When PaPtSn in P-62m is calculated with r²SCAN, the largest atomic moment is 0.88 μB, the magnetisation is 0.20 T, the size of the spin polarisation at Fermi level is 35 % and the lead of parallel spins over the best other order is 7.7 meV per magnetic atom. We ran r²SCAN on Ba2I2O2Zn in C2/m, monoclinic and found that its bulk modulus is 32 GPa. We ran r²SCAN on AlNaS2 in R-3m, rhombohedral and found that its electronic permittivity by r2SCAN is 4.76. We ran r²SCAN on Dy2CoRuO6 in P21/c and found that its largest altermagnetic splitting is 0.29 eV, its mean altermagnetic splitting is 0.041 eV and its lead of the best altermagnetic order over the best other is 0.0 meV per magnetic atom.